crystal & system & theory & remark & initial-state O 1s binding-energy shift (relative to its element's mean in the defect-free film) [eV] & initial-state O 1s binding-energy shift (relative to the same atom without the defect) [eV] \\
\hline
amorphous InGaZnO4 (cooled at 270 K/ps) & O atom (bonded to 2 In and 2 Zn; 3.41 Å from the defect) at interstitial H (charge +1; as a hydroxyl; nearest metals Zn at 2.5 Å, In at 2.8 Å, In at 2.8 Å, Ga at 3.0 Å and In at 3.1 Å) & r2SCAN & not checked against measurements; a learned potential made the glass; without the cell's charged background, about 0.2 eV higher per unit of positive charge; with the core hole its sign may differ & -0.18 & 0.08 \\